Relaxed structures from a DFT study of N on O's site near the interface of amorphous HfO2 on amorphous InGa3Zn2O8

They can include metastable forms and reference structures, such as a clean host or a free molecule. Learned potentials proposed many of the starting structures, and made any amorphous part.

A periodic cell (Ga30Hf40In10NO159Zn20, charge +5), relaxed in HSE06:
260
Lattice="11 0 0 0 11 0 0 0 25.96" pbc="T T T"
Ga 0.875 4.859 0.205
O 0.642 1.405 0.422
Ga 1.866 9.348 0.574
O 4.437 10.917 0.621
O 4.559 5.705 0.727
O 10.341 5.844 0.923
O 0.508 8.116 0.851
O 3.493 8.438 0.888
Zn 4.912 1.818 0.977
In 9.677 2.416 0.994
O 7.795 9.903 1.319
O 1.907 5.611 1.606
O 7.253 5.822 1.711
Zn 7.378 0.778 1.797
Zn 7.158 7.929 1.772
In 9.864 9.746 1.832
O 1.115 10.397 1.917
Ga 1.477 1.334 2.136
O 3.266 1.966 2.07
Zn 5.798 4.541 2.073
Ga 4.62 9.773 2.103
O 6.287 2.61 2.183
Zn 2.783 3.852 2.277
Ga 0.565 6.811 2.273
O 9.436 0.835 2.382
In 3.54 6.809 2.44
O 9.082 7.708 2.37
O 0.91 3.178 2.476
O 8.947 3.683 2.471
Ga 8.975 5.559 2.563
O 5.356 8.085 2.802
O 5.863 0.042 3.003
O 1.788 7.874 3.158
O 4.202 4.793 3.285
O 3.433 10.189 3.442
O 10.69 5.784 3.534
Zn 7.647 2.873 3.642
Zn 4.124 1.046 3.677
Ga 1.593 9.708 3.672
O 10.345 9.609 3.945
O 1.235 0.784 4.022
Ga 0.435 4.157 3.979
O 8.276 5.939 4.344
In 10.142 0.764 4.396
In 9.087 7.907 4.497
Ga 6.777 10.655 4.541
O 3.769 6.93 4.684
Ga 5.6 7.833 4.67
O 7.176 8.901 4.724
O 8.067 1.002 4.807
O 10.366 2.962 4.907
O 1.855 4.647 5.143
Ga 3.661 5.047 5.066
O 3.685 2.119 5.167
O 6.883 3.401 5.346
O 1.74 9.377 5.509
Ga 7.368 5.151 5.709
O 6.063 6.433 5.756
Ga 2.925 8.079 5.849
O 5.843 0.413 5.962
In 1.955 1.317 5.952
Zn 5.079 2.83 6.253
O 4.688 8.769 6.279
O 10.842 0.221 6.407
O 9.765 7.852 6.449
Ga 7.431 1.522 6.533
Zn 0.137 9.192 6.563
Ga 10.404 3.403 6.665
O 4.252 4.529 6.747
Zn 1.689 5.191 7.106
Ga 4.753 10.454 7.086
O 10.758 5.082 7.229
O 2.214 7.174 7.246
O 3.054 0.117 7.315
O 0.991 2.617 7.263
O 9.007 2.401 7.382
O 8.095 5.282 7.433
Zn 5.756 7.308 7.403
O 8.113 10.87 7.503
Ga 9.562 6.438 7.579
Ga 9.748 0.63 7.781
O 6.377 2.388 7.776
O 0.593 9.429 8.508
O 7.116 7.939 8.602
Ga 4.325 4.53 8.691
Ga 7.321 9.727 8.72
Ga 2.17 10.353 8.733
O 4.638 6.615 8.829
O 5.61 10.512 8.763
In 7.697 3.659 8.896
O 2.502 5.072 8.918
Ga 2.945 7.253 8.944
Zn 0.719 2.194 9.059
O 4.045 2.738 9.183
Zn 5.536 1.479 9.321
O 10.015 7.021 9.322
O 3.399 9.13 9.34
O 10.102 1.065 9.495
O 6.035 4.662 9.589
O 1.786 0.693 9.901
Ga 0.318 8.238 9.868
In 6.274 6.661 10.218
O 1.7 7.075 10.287
O 8.333 10.05 10.283
O 9.083 4.179 10.351
O 7.245 1.878 10.616
O 0.941 3.247 10.588
Ga 1.642 5.109 10.612
Ga 8.732 0.815 10.707
Ga 4.531 9.889 10.677
Ga 9.473 5.926 10.752
In 2.973 2.214 10.858
O 4.639 0.745 11.073
O 6.032 8.838 11.232
O 8.104 6.995 11.328
Zn 0.662 0.217 11.457
O 3.059 4.285 11.539
O 0.432 9.26 11.457
O 0.048 5.514 11.645
Ga 7.881 8.817 11.598
In 10.336 3.26 11.961
O 5.279 6.339 11.996
Zn 5.903 1.943 12.078
O 9.897 1.083 12.179
O 3.548 9.227 12.155
O 2.115 1.105 12.599
Ga 4.385 4.909 12.562
Zn 5.021 8.068 12.808
Ga 1.213 8.247 12.784
O 2.113 6.657 13.072
O 4.851 3.155 13.222
O 8.447 9.357 13.202
O 1.002 3.617 13.436
O 9.383 4.417 13.435
Zn 3.085 10.483 13.449
O 6.663 0.619 13.563
O 10.681 7.497 13.599
Hf 0.23 5.532 13.801
Zn 9.549 10.837 13.77
Hf 2.415 2.428 14.129
N 5.986 10.758 14.059
O 4.274 5.468 14.36
O 2.043 8.888 14.426
Zn 9.101 8.005 14.452
Hf 3.072 7.021 14.832
O 4.916 8.117 14.78
O 3.579 0.654 14.864
O 0.235 10.626 14.994
O 6.874 2.783 15.148
Hf 5.296 4.005 15.323
Hf 8.596 4.262 15.332
O 1.619 5.653 15.351
O 6.138 10.703 15.356
O 9.335 2.4 15.482
O 10.036 5.677 15.543
O 8.784 10.989 15.564
O 1.254 1.994 15.654
O 3.407 3.246 15.743
O 6.851 5.34 15.707
O 8.022 8.019 15.993
Hf 10.571 1.065 16.315
Hf 7.632 1.335 16.305
Hf 6.11 8.525 16.349
Hf 1.107 9.338 16.282
Hf 4.117 0.347 16.706
O 2.557 7.748 16.709
O 10.77 7.888 16.721
Hf 0.498 5.969 17.004
O 0.085 3.907 17.068
Hf 1.953 3.111 17.257
O 5.37 3.944 17.331
O 4.715 9.575 17.445
O 2.344 10.528 17.442
O 8.402 4.147 17.458
O 10.481 10.248 17.535
O 5.903 1.117 17.557
O 5.461 7.075 17.552
Hf 9.036 8.488 17.771
O 9.023 1.48 17.883
Hf 6.837 5.426 17.885
O 7.351 9.682 17.931
O 2.191 4.992 17.972
O 3.376 1.805 18.081
O 0.545 1.693 18.206
Hf 3.63 7.894 18.472
O 8.206 6.802 18.59
Hf 10.018 3.481 18.747
O 10.714 5.668 18.889
Hf 5.242 2.773 18.978
O 1.657 7.581 19.119
Hf 10.114 0.289 19.268
Hf 6.553 10.949 19.435
Hf 2.743 0.325 19.514
O 6.151 4.593 19.628
O 10.035 8.402 19.56
O 3.822 6.309 19.673
O 6.953 2.014 19.808
Hf 1.718 5.599 19.922
O 3.5 9.414 19.919
O 4.699 0.845 19.983
O 0.812 3.75 20.107
O 8.829 4.404 20.096
O 0.878 10.611 20.053
O 8.423 10.737 20.206
O 9.958 1.975 20.392
Hf 9.401 6.381 20.404
O 4.123 3.375 20.517
Hf 0.788 8.65 20.649
O 6.205 9.743 21.018
O 2.334 1.544 21.094
Hf 7.558 3.328 21.297
Hf 4.685 5.27 21.284
O 0.326 6.685 21.289
O 8.076 7.625 21.324
Hf 0.551 2.329 21.548
O 2.599 5.528 21.742
Hf 4.388 8.996 21.897
Hf 8.163 9.554 21.907
O 5.292 7.149 22.009
O 2.335 8.366 22.035
O 10.314 9.456 21.971
Hf 4.177 2.005 22.131
O 6.566 4.867 22.099
O 9.057 5.55 22.337
O 6.182 2.135 22.462
O 4.152 10.928 22.495
O 8.67 2.821 22.903
O 4.196 3.966 22.958
Hf 7.257 6.625 22.957
O 0.48 3.51 23.11
Hf 1.686 6.713 23.121
O 0.455 0.952 23.24
O 7.294 8.639 23.538
O 8.735 10.738 23.513
Hf 10.734 10.152 23.807
Hf 9.637 4.389 23.887
O 3.185 1.7 24.037
O 0.415 8.197 23.964
O 4.305 8.894 23.999
Hf 7.116 2.146 24.372
O 3.169 6.343 24.394
O 0.353 5.777 24.485
O 5.858 5.945 24.5
O 6.095 0.27 24.574
O 8.608 6.398 24.643
Hf 3.954 10.826 24.567
Hf 1.282 2.2 24.692
Hf 4.19 4.475 24.864
O 1.935 10.301 24.971
O 8.089 3.821 25.114
Hf 7.543 9.97 25.186
O 5.467 2.965 25.379
Hf 10.245 7.337 25.385
Hf 4.702 7.45 25.378
O 10.702 3.5 25.51
O 2.367 3.814 25.543
O 9.642 9.367 25.475
Zn 7.288 5.42 25.82
O 8.172 1.19 25.863
O 6.347 8.379 25.952

A periodic cell (Ga30Hf40In10NO159Zn20, charge +4, net moment 1 μB), relaxed in HSE06:
260
Lattice="11 0 0 0 11 0 0 0 25.96" pbc="T T T"
O 6.336 8.376 0.004
Ga 0.872 4.862 0.201
O 0.64 1.405 0.421
Ga 1.863 9.346 0.571
O 4.428 10.919 0.631
O 4.555 5.711 0.737
O 10.337 5.842 0.933
O 0.507 8.113 0.86
O 3.488 8.437 0.895
Zn 4.907 1.82 0.975
In 9.676 2.412 0.993
O 7.786 9.9 1.331
O 1.902 5.61 1.607
O 7.25 5.818 1.717
Zn 7.374 0.778 1.796
Zn 7.154 7.925 1.774
In 9.861 9.744 1.827
O 1.118 10.396 1.917
Ga 1.475 1.332 2.13
O 3.263 1.964 2.072
Zn 5.789 4.54 2.062
Ga 4.616 9.77 2.103
O 6.281 2.61 2.188
Zn 2.779 3.852 2.26
Ga 0.565 6.809 2.277
O 9.44 0.832 2.383
In 3.541 6.805 2.436
O 9.079 7.703 2.372
O 0.909 3.176 2.479
O 8.951 3.681 2.472
Ga 8.977 5.557 2.56
O 5.356 8.085 2.805
O 5.86 0.041 3.005
O 1.79 7.869 3.167
O 4.197 4.783 3.284
O 3.434 10.184 3.449
O 10.691 5.784 3.54
Zn 7.645 2.875 3.636
Zn 4.125 1.044 3.674
Ga 1.592 9.706 3.67
O 10.348 9.604 3.939
O 1.237 0.781 4.02
Ga 0.435 4.155 3.979
O 8.284 5.932 4.348
In 10.145 0.761 4.393
In 9.093 7.902 4.497
Ga 6.781 10.65 4.535
O 3.772 6.921 4.681
Ga 5.604 7.829 4.667
O 7.182 8.897 4.723
O 8.069 0.999 4.801
O 10.368 2.958 4.907
O 1.852 4.646 5.145
Ga 3.659 5.039 5.062
O 3.684 2.115 5.166
O 6.887 3.397 5.342
O 1.74 9.374 5.508
Ga 7.373 5.145 5.712
O 6.071 6.429 5.75
Ga 2.927 8.075 5.838
O 5.845 0.409 5.953
In 1.955 1.309 5.951
Zn 5.077 2.829 6.251
O 4.692 8.762 6.268
O 10.847 0.212 6.399
Ga 7.432 1.524 6.524
O 9.768 7.85 6.45
Zn 0.145 9.184 6.574
Ga 10.406 3.401 6.666
O 4.259 4.531 6.741
Zn 1.686 5.198 7.105
Ga 4.757 10.445 7.074
O 10.756 5.084 7.219
O 2.221 7.178 7.241
O 3.06 0.108 7.309
O 0.991 2.609 7.258
O 9.005 2.4 7.373
O 8.093 5.277 7.439
Zn 5.766 7.303 7.396
O 8.118 10.87 7.491
Ga 9.558 6.436 7.583
Ga 9.751 0.634 7.769
O 6.373 2.389 7.763
O 0.61 9.419 8.512
O 7.129 7.936 8.587
Ga 4.322 4.527 8.691
Ga 7.333 9.724 8.712
Ga 2.185 10.347 8.737
O 5.62 10.506 8.746
O 4.648 6.607 8.816
In 7.698 3.64 8.912
O 2.502 5.075 8.906
Ga 2.957 7.254 8.939
Zn 0.749 2.186 9.059
O 4.023 2.735 9.159
Zn 5.514 1.476 9.283
O 10.03 7.018 9.319
O 3.423 9.128 9.334
O 10.127 1.062 9.474
O 6.032 4.648 9.602
O 1.808 0.687 9.9
Ga 0.334 8.231 9.877
In 6.273 6.661 10.215
O 9.105 4.17 10.34
O 1.715 7.07 10.28
O 8.357 10.046 10.265
O 7.299 1.9 10.549
O 0.959 3.249 10.583
Ga 1.653 5.11 10.616
Ga 8.768 0.807 10.692
Ga 9.488 5.912 10.746
Ga 4.565 9.911 10.665
In 2.99 2.22 10.875
O 4.689 0.782 11.039
O 6.07 8.849 11.211
O 8.108 6.972 11.302
Zn 0.702 0.197 11.472
O 3.092 4.303 11.509
O 0.445 9.244 11.467
O 0.056 5.511 11.647
Ga 7.92 8.796 11.579
Zn 5.961 2.097 11.982
In 10.355 3.245 11.962
O 5.268 6.38 11.986
O 3.604 9.265 12.143
O 9.921 1.066 12.167
O 2.139 1.099 12.575
Ga 4.388 4.945 12.564
Zn 5.051 8.098 12.823
Ga 1.171 8.227 12.826
O 2.113 6.654 13.075
O 6.758 0.481 13.191
O 4.972 3.23 13.164
O 8.537 9.302 13.165
O 1.01 3.606 13.419
O 9.391 4.363 13.449
Zn 3.139 10.465 13.476
O 10.654 7.461 13.612
N 6.036 10.649 13.552
Hf 0.224 5.505 13.812
Zn 9.565 10.811 13.774
Hf 2.351 2.357 14.181
O 4.276 5.466 14.365
O 2.039 8.878 14.419
Zn 9.084 7.983 14.493
Hf 3.087 7.022 14.84
O 4.9 8.154 14.789
O 3.477 0.641 14.905
O 0.255 10.63 15.001
O 6.803 2.645 15.185
Hf 5.295 3.965 15.302
Hf 8.595 4.179 15.364
O 1.605 5.67 15.359
O 9.262 2.302 15.465
O 10.008 5.644 15.539
O 8.782 10.87 15.558
O 1.17 2.013 15.677
O 3.377 3.237 15.712
O 6.86 5.266 15.655
O 5.999 10.731 15.672
O 7.982 8.008 16.021
Hf 10.514 1.028 16.332
Hf 7.522 1.145 16.304
Hf 6.122 8.721 16.316
Hf 1.137 9.351 16.297
Hf 4.245 0.327 16.693
O 2.599 7.774 16.707
O 10.778 7.885 16.706
Hf 0.461 5.949 16.996
O 0.051 3.898 17.072
Hf 1.934 3.085 17.27
O 5.334 3.99 17.317
O 8.394 4.176 17.475
O 5.472 7.145 17.522
O 2.386 10.507 17.452
O 10.507 10.235 17.551
O 5.911 1.192 17.704
O 4.765 9.607 17.662
Hf 6.796 5.496 17.835
Hf 9.045 8.495 17.765
O 8.985 1.433 17.889
O 2.163 4.974 17.968
O 7.448 9.777 17.981
O 3.391 1.822 18.081
O 0.518 1.692 18.214
Hf 3.661 7.922 18.462
O 8.21 6.815 18.602
Hf 9.979 3.468 18.741
O 10.709 5.688 18.895
Hf 5.246 2.827 18.977
O 1.655 7.592 19.113
Hf 10.076 0.27 19.282
Hf 2.746 0.332 19.489
Hf 6.54 10.995 19.479
O 6.138 4.665 19.597
O 10.028 8.45 19.571
O 3.817 6.325 19.667
O 6.94 2.064 19.871
Hf 1.71 5.614 19.907
O 3.433 9.421 19.979
O 4.678 0.885 20.056
O 0.795 3.765 20.113
O 8.837 4.41 20.117
O 0.867 10.642 20.061
O 8.398 10.798 20.292
O 9.947 1.976 20.391
Hf 9.397 6.391 20.399
O 4.116 3.407 20.518
Hf 0.817 8.675 20.631
O 6.189 9.741 21.038
O 2.326 1.557 21.091
Hf 7.572 3.349 21.325
Hf 4.677 5.291 21.267
O 0.319 6.707 21.287
O 8.073 7.629 21.338
Hf 0.546 2.336 21.53
O 2.59 5.544 21.734
Hf 4.373 9.01 21.901
Hf 8.161 9.556 21.919
O 5.282 7.162 22.024
O 10.316 9.461 21.982
Hf 4.175 2.005 22.105
O 6.55 4.881 22.096
O 2.314 8.376 22.074
O 9.042 5.543 22.348
O 6.176 2.152 22.498
O 4.15 10.936 22.516
O 8.671 2.812 22.928
O 4.182 3.973 22.954
Hf 7.246 6.63 22.959
O 0.472 3.507 23.112
Hf 1.669 6.717 23.112
O 0.45 0.952 23.244
O 8.731 10.732 23.535
O 7.284 8.64 23.554
Hf 10.73 10.154 23.808
Hf 9.634 4.389 23.893
O 3.179 1.708 24.041
O 0.4 8.196 23.982
O 4.295 8.903 24.013
Hf 7.107 2.151 24.384
O 3.154 6.343 24.398
O 0.341 5.778 24.492
O 5.847 5.944 24.506
O 6.092 0.274 24.597
Hf 3.947 10.837 24.571
Hf 1.277 2.202 24.682
O 8.597 6.407 24.653
Hf 4.178 4.475 24.847
O 1.931 10.303 24.975
O 8.084 3.827 25.126
Hf 7.535 9.966 25.194
O 5.46 2.975 25.393
Hf 10.234 7.339 25.394
Hf 4.691 7.452 25.373
O 10.699 3.502 25.515
O 9.637 9.369 25.496
O 2.362 3.816 25.551
Zn 7.277 5.425 25.821
O 8.17 1.193 25.88

A periodic cell (Ga30Hf40In10NO159Zn20, charge +4, net moment 1 μB), relaxed in HSE06:
260
Lattice="11 0 0 0 11 0 0 0 25.96" pbc="T T T"
O 6.295 8.391 0.024
Ga 0.845 4.883 0.178
O 0.618 1.406 0.417
Ga 1.844 9.35 0.559
O 4.406 10.928 0.617
O 4.532 5.729 0.724
O 0.52 8.088 0.843
Zn 4.882 1.83 0.95
O 10.303 5.844 0.935
O 3.472 8.446 0.889
In 9.68 2.405 1.007
O 7.753 9.916 1.356
O 1.876 5.596 1.599
O 7.234 5.819 1.714
Zn 7.348 0.805 1.787
Zn 7.135 7.924 1.778
In 9.837 9.754 1.839
O 1.092 10.38 1.923
Zn 5.765 4.541 2.048
Ga 1.46 1.311 2.126
O 3.241 1.957 2.056
Ga 4.596 9.763 2.078
O 6.257 2.608 2.175
Zn 2.748 3.842 2.218
Ga 0.556 6.807 2.272
O 9.43 0.831 2.404
In 3.529 6.79 2.421
O 9.075 7.719 2.356
O 0.886 3.146 2.489
O 8.94 3.676 2.476
Ga 8.975 5.552 2.534
O 5.331 8.079 2.805
O 5.842 0.041 2.99
O 1.788 7.855 3.16
O 4.167 4.756 3.267
O 3.425 10.184 3.435
O 10.691 5.774 3.536
Zn 4.127 1.046 3.645
Zn 7.623 2.88 3.625
Ga 1.603 9.684 3.677
O 1.239 0.753 4.032
Ga 0.43 4.144 3.977
O 10.333 9.597 3.965
O 8.29 5.95 4.319
In 10.147 0.756 4.405
In 9.092 7.899 4.492
Ga 6.784 10.628 4.493
O 3.755 6.874 4.681
Ga 5.579 7.816 4.657
O 7.173 8.876 4.709
O 8.069 0.977 4.826
O 10.37 2.949 4.922
Ga 3.64 4.993 5.052
O 3.708 2.093 5.159
O 1.835 4.602 5.168
O 6.843 3.446 5.282
O 1.743 9.298 5.515
Ga 7.374 5.154 5.66
O 6.067 6.418 5.738
O 5.86 0.347 5.938
In 1.99 1.278 5.947
Ga 2.911 7.99 5.874
Zn 5.12 2.818 6.214
O 4.678 8.716 6.264
O 10.885 0.197 6.412
O 9.784 7.801 6.454
Ga 7.433 1.367 6.573
Zn 0.138 9.161 6.562
Ga 10.464 3.365 6.675
O 4.212 4.477 6.759
Ga 4.764 10.405 7.064
Zn 1.749 5.075 7.179
O 3.063 0.05 7.298
O 1.06 2.598 7.271
O 10.793 5.016 7.34
O 2.259 7.055 7.282
O 9.055 2.361 7.391
O 8.118 5.258 7.397
Zn 5.773 7.307 7.373
O 8.186 10.814 7.513
Ga 9.602 6.4 7.6
O 6.389 2.356 7.716
Ga 9.813 0.597 7.801
O 0.624 9.334 8.508
O 7.143 7.901 8.581
Ga 4.381 4.488 8.711
Ga 7.344 9.692 8.729
Ga 2.207 10.255 8.72
O 5.662 10.471 8.688
In 7.792 3.615 8.75
O 4.711 6.471 8.766
O 2.573 5.011 9.045
Ga 2.99 7.119 8.992
Zn 0.834 2.145 9.074
O 4.146 2.736 9.22
O 3.45 9.011 9.289
Zn 5.638 1.438 9.391
O 9.989 6.959 9.367
O 10.207 0.994 9.504
O 6.184 4.586 9.777
O 1.85 0.62 9.872
Ga 0.344 8.15 9.879
In 6.291 6.715 10.204
O 7.431 1.971 10.329
O 1.713 6.988 10.319
O 8.325 10.047 10.296
O 0.927 3.22 10.599
O 8.817 4.198 10.591
Ga 8.791 0.797 10.686
Ga 1.69 5.004 10.745
Ga 4.499 9.85 10.654
O 4.66 0.644 10.927
In 3.111 2.075 10.882
Ga 9.435 5.931 10.852
O 6.036 8.832 11.206
Zn 0.696 0.148 11.427
O 8.063 7.018 11.395
O 0.395 9.198 11.446
Zn 6.925 3.557 11.488
O 0.014 5.447 11.671
O 4.906 6.487 11.705
Ga 7.861 8.863 11.662
O 3.071 4.067 11.789
In 10.357 3.2 12.019
O 3.478 9.254 12.117
O 9.918 1.051 12.176
O 2.116 1.052 12.549
Ga 4.461 4.977 12.529
Zn 4.921 8.091 12.743
Ga 1.095 8.2 12.827
O 6.904 0.91 12.882
O 5.785 3.773 12.99
N 5.878 0.454 13.094
O 1.993 6.593 13.089
O 8.454 9.412 13.24
O 0.903 3.579 13.465
O 9.323 4.33 13.473
Zn 3.114 10.437 13.503
O 10.546 7.441 13.589
Hf 0.157 5.49 13.839
Zn 9.57 10.89 13.86
Hf 2.305 2.334 14.123
O 4.295 5.524 14.314
O 1.977 8.829 14.397
Zn 9.037 8.061 14.521
O 4.809 8.176 14.678
Hf 3.013 6.968 14.825
O 3.477 0.624 14.914
O 0.348 10.714 15.015
Hf 5.416 4.013 15.209
O 6.847 2.61 15.347
O 9.297 2.19 15.44
Hf 8.602 4.085 15.417
O 1.569 5.616 15.393
O 3.469 3.266 15.479
O 6.937 5.304 15.625
O 9.976 5.616 15.563
O 1.204 2.092 15.667
O 6.074 10.689 15.711
O 8.914 10.749 15.697
O 7.896 8.094 16.049
Hf 5.996 8.664 16.179
Hf 1.167 9.38 16.295
Hf 7.594 1.022 16.382
Hf 10.638 1.073 16.418
Hf 4.335 0.344 16.684
O 2.617 7.8 16.678
O 10.759 7.919 16.664
Hf 0.386 5.95 17.008
O 0.046 3.852 17.122
Hf 2.031 3.178 17.182
O 5.326 4.088 17.242
O 2.502 10.485 17.42
O 8.393 4.204 17.506
O 5.42 7.152 17.457
O 10.667 10.295 17.583
O 5.965 1.228 17.735
Hf 9.078 8.623 17.711
O 4.898 9.614 17.706
Hf 6.804 5.579 17.805
O 9.181 1.536 17.932
O 3.502 1.923 17.937
O 2.118 5.03 17.998
O 7.837 10.203 18.174
O 0.942 1.713 18.251
Hf 3.609 8.035 18.46
O 8.223 6.946 18.576
Hf 9.964 3.486 18.803
Hf 5.238 2.927 18.908
O 10.658 5.773 18.892
O 1.576 7.673 19.067
Hf 9.859 0.144 19.347
Hf 2.559 0.533 19.363
O 6.078 4.803 19.538
Hf 6.478 0.113 19.571
O 9.956 8.748 19.572
O 3.759 6.468 19.682
O 6.893 2.177 19.872
Hf 1.639 5.694 19.909
O 4.584 0.972 20.013
O 3.236 9.53 19.972
O 8.78 4.472 20.112
O 0.755 10.78 20.107
O 0.663 3.878 20.209
O 9.94 1.962 20.331
Hf 9.349 6.436 20.404
O 4.099 3.486 20.46
O 8.257 0.027 20.574
Hf 0.851 8.803 20.604
O 6.11 9.73 21.011
O 2.284 1.67 21.079
Hf 4.632 5.364 21.228
O 0.26 6.822 21.251
O 8.036 7.66 21.345
Hf 7.542 3.402 21.354
Hf 0.482 2.337 21.531
O 2.536 5.607 21.72
Hf 4.303 9.07 21.866
Hf 4.132 2.055 22.049
O 5.229 7.212 22.037
O 10.277 9.5 22.008
Hf 8.125 9.58 21.967
O 6.497 4.931 22.066
O 2.256 8.435 22.096
O 8.996 5.555 22.345
O 6.143 2.196 22.496
O 4.13 10.989 22.501
O 8.658 2.82 22.92
O 4.137 4.018 22.917
Hf 7.197 6.66 22.96
O 0.428 3.512 23.129
Hf 1.618 6.765 23.108
O 0.421 0.965 23.245
O 7.24 8.659 23.583
O 8.702 10.742 23.595
Hf 10.701 10.177 23.829
Hf 9.607 4.407 23.894
O 3.146 1.745 24.023
O 0.353 8.218 24
O 4.263 8.945 23.993
Hf 7.08 2.163 24.378
O 3.104 6.375 24.392
O 0.298 5.798 24.485
O 5.807 5.966 24.494
O 6.07 0.296 24.6
Hf 3.921 10.879 24.552
Hf 1.248 2.221 24.671
O 8.557 6.433 24.652
Hf 4.144 4.496 24.815
O 1.91 10.323 24.974
O 8.038 3.852 25.099
Hf 7.502 9.983 25.224
Hf 4.654 7.484 25.343
O 5.425 2.997 25.376
Hf 10.192 7.357 25.41
O 10.667 3.517 25.524
O 2.336 3.835 25.541
O 9.611 9.382 25.54
Zn 7.236 5.445 25.812
O 8.145 1.22 25.896
